{"formula": "orthorhombic HgO", "xc": "r²SCAN+D3(BJ)", "formation energy per atom [eV/atom]": -0.41, "expt.": "formation enthalpy -91 kJ/mol (red, 298 K)"}
{"formula": "tetragonal Ba2MnVO6", "sg": "P4/mmm, no. 123", "xc": "PBEsol", "formation energy per atom [eV/atom]": -2.56}
{"formula": "Mn2Os2O7", "sg": "Fd-3m", "xc": "PBE+U", "formation energy per atom [eV/atom]": -1.62}
{"formula": "MgGa2S4", "sg": "Cccm", "xc": "PBEsol", "formation energy per atom [eV/atom]": -0.82}
{"formula": "BaCaSi4", "sg": "P2/m", "xc": "PET-OMAD-S (machine-learned potential)", "formation energy per atom [eV/atom]": -0.40}
{"formula": "NbW", "sg": "R-3m", "xc": "MACE-MPA-0 (machine-learned potential)", "formation energy per atom [eV/atom]": 0.35}
{"formula": "rhombohedral AgSbV2O6", "sg": "R3, no. 146", "xc": "TPSS", "remark": "doubtful: it includes the strain energy of another functional's geometry", "formation energy per atom [eV/atom]": -1.70}
{"formula": "orthorhombic Sr2HfTiO6", "sg": "Pmm2, no. 25", "xc": "PBEsol", "formation energy per atom [eV/atom]": -3.30}
{"formula": "trigonal HfO2", "sg": "P-3m1, no. 164", "xc": "LDA", "formation energy per atom [eV/atom]": -3.70, "expt.": "HfO2 (phase not stated): formation enthalpy -271.5 kcal/mol (298 K)"}
{"formula": "trigonal GeBiSb3Te7", "sg": "P3m1, no. 156", "xc": "rev-vdW-DF2", "formation energy per atom [eV/atom]": -0.15}
{"formula": "Ge7Se6Te", "sg": "C2/m", "xc": "PBEsol+SOC", "remark": "doubtful: it includes the strain energy of another functional's geometry", "formation energy per atom [eV/atom]": -0.22}
{"formula": "orthorhombic WO3", "sg": "Pbca, no. 61", "xc": "PBE", "formation energy per atom [eV/atom]": -2.17, "expt.": "WO3 (monoclinic, P21/c): formation enthalpy -842.7 kJ/mol, or -2.184 eV/atom (298 K)"}